DFT results

1. rhombohedral VRe (space group R-3m): LDA (remark: doubtful: it includes the strain energy of another functional's geometry) relative total energy (Imma phase taken as zero) 370.2 meV per atom